First-principles data

Calculations on Ta replacing Zr complexed with H in an interstitial position (Ta<sub>Zr</sub>–H<sub>i</sub>) in baddeleyite (zirconium oxide) (charge -1, spin 1/2, about C1 symmetry, nucleus: Zr with 7 O at 2.07 to 2.26 Å, 3.53 Å from the atom with the most spin) with HSE06 (remark: hardly checked against measurements for such a metal; the isotropic part is numerically unsure by about 3 MHz; the isotropic part lacks core polarization) yield a ⁹¹Zr isotropic hyperfine coupling constant of -5.38 MHz.
With HSE06, we obtain for a vacancy of O next to a vacancy of O in ZrSiO4 (I41/amd) (charge -3, spin 1/2, about C1 symmetry, nucleus: Zr with 6 O at 2.13 to 2.72 Å and 1 Zr at 3.09 Å, 3.09 Å from the atom with the most spin) (remark: hardly checked against measurements for such a metal; much of the isotropic part may be the PAW potential's error; the isotropic part is numerically unsure by about 3 MHz; the orbital term is left out, and may be large; the isotropic part lacks core polarization) a ⁹¹Zr isotropic hyperfine coupling constant of -34.0 MHz.
Calculations on Ga on Hf's site next to La on Zr's site in HfZrO4 (Pc) (polar orthorhombic phase, Hf and Zr in alternate (001) planes, charge -1, spin 1/2, about C1 symmetry, nucleus: Zr with 7 O at 2.05 to 2.30 Å, 2.15 Å from the atom with the most spin) with r²SCAN on HSE06 geometries (remark: this charge is never the stable one; the isotropic part is numerically unsure by about 3 MHz; the isotropic part lacks core polarization; in a test radical the isotropic part was over 25% off the all-electron value) yield a ⁹¹Zr isotropic hyperfine coupling constant of 11.9 MHz.
With PBEsol on HSE06 geometries, we obtain for Zr replacing Al complexed with H in an interstitial position (Zr<sub>Al</sub>–H<sub>i</sub>) in alpha-aluminium oxide (R-3c) (charge -1, spin 1/2, about C1 symmetry, nucleus: Zr with 1 H at 1.77 Å and 6 O at 2.07 to 2.22 Å, part of the defect and with the most spin) (remark: hardly checked against measurements for such a metal; much of the isotropic part may be the PAW potential's error; the isotropic part is numerically unsure by about 3 MHz; the orbital term is left out, and may be large; the isotropic part lacks core polarization) a ⁹¹Zr isotropic hyperfine coupling constant of 103 MHz.